Calculated properties

harmonic transition-state theory on optB88-vdW//rev-vdW-DF2 run on the reaction Rh(EtCp)(chd)* + O* → Rh(cyclo[C(CHCH3)CHCHCHCH])(chd)* + OH* on Rh(211) precovered with 7.9 O per nm², 1.78 nm² cell, chd: 1,3-cyclohexadiene (remark: the same calculation in rev-vdW-DF2 missed its lab check on clean surfaces' barriers; the layer rearranges into a higher form than its reference, and a lower one may exist; an adsorbate's ring lies on the surface, and has nearly left its metal; may be too fast, as any rise to the separated fragments isn't counted) finished: log10 of the forward rate constant in s⁻¹ (200 °C, per site at unit coverages) = 2.1, log10 of the forward rate constant in s⁻¹ (300 °C, per site at unit coverages) = 4.1, log10 of the forward rate constant in s⁻¹ (400 °C, per site at unit coverages) = 5.5